Simulation summary

## trigonal CaFePuO6 (space group P-31c)
r2SCAN+U shifted to the HSE06 gap results
refractive index n (λ → ∞): 2.27
ion-clamped dielectric constant: 5.14
refractive index at 589 nm: 2.45
zero-frequency electronic birefringence Δn(0): 0.268
Δn(589 nm): 0.369
Abbe coefficient: 5.9

## La3RhPd2InSn2 (space group Amm2)
DFT (r2SCAN) results
ε2 at 3 eV excluding the intraband (Drude) term: 13
ε2 at 5 eV excluding the intraband (Drude) term: 8.5

## tetragonal SrCo4In2Ge4 (space group I-42m)
DFT (r2SCAN) results
conduction-band effective mass parallel to the ab plane: 1.7 m_e
electron effective mass along [001]: 3.4 m_e

## Rb2Cu2PaSe4 (space group C2/m)
r2SCAN+rVV10 results
atomic volume: 26.1 Å³ per atom

## orthorhombic Mn3NiRh4 (space group Pmmm)
DFT (r2SCAN) results
real permittivity ε′ at 633 nm: 0.60
ε″(633 nm): 32

## HgPo (space group Fm-3m)
r2SCAN+rVV10 results
absorption cross section per unit volume of a small sphere in water from 400 to 700 nm: 8.6 μm²/μm³
absorption cross section per unit volume of a small sphere in water from 700 to 1350 nm: 6.1 μm²/μm³

## orthorhombic ScZrAl2 (space group Amm2)
DFT (r2SCAN) results
Zr NQCC (absolute value): 23.7 MHz
frequency of the uppermost Zr NQR line: 6.33 MHz

## tetragonal YCoIn5 (space group P4/mmm)
DFT (r2SCAN) results
main component Vzz of the EFG tensor at Y: 0.20 ×10²¹ V/m²
EFG asymmetry (Y): 0.00

## HfSnBi (space group P4/nmm)
r2SCAN+rVV10 results
main component Vzz of the EFG tensor at Bi: 16.2 ×10²¹ V/m²
EFG asymmetry (Bi): 0.00
Bi NQCC (absolute value): 165 MHz
frequency of the uppermost Bi NQR line: 27.6 MHz

## BSe2 (space group P21/c)
r2SCAN+rVV10 results
bulk modulus B0: 16 GPa

## orthorhombic Bi2MgO5 (space group Pbca)
DFT (r2SCAN) results
shortest Mg–O bond length: 1.99 angstrom
shortest Bi–O bond length: 2.05 angstrom

## Ba3As2S8 (space group R-3m)
r2SCAN+SOC results
spin splitting ΔEVB: 0.00 meV
k-linear spin-splitting coefficient of the valence band: 0.00 eV Å
energy separation of the spin-split conduction bands: 0.00 meV
spin-splitting coefficient αCB: 0.00 eV Å

## monoclinic MnW(PO4)2 (space group P21/m)
r2SCAN+U results
magnetic moment: 0.00 μB per atom

## Na2Be2F7 (space group C2/m)
DFT (r2SCAN) results
energy separation between the spin-up and spin-down valence-band maxima: 0.03 eV

## cubic MoNi4Pd (space group F-43m)
DFT (r2SCAN) results
reflectance (λ = 450 nm): 63 %
reflectance (λ = 550 nm): 67 %
reflectance (λ = 633 nm): 73 %
reflectance (λ = 650 nm): 72 %

## 1T-PtS2
r2SCAN+rVV10 results
average Bader volume of Pt: 16.0 Å3
average Bader volume of S: 20.0 Å3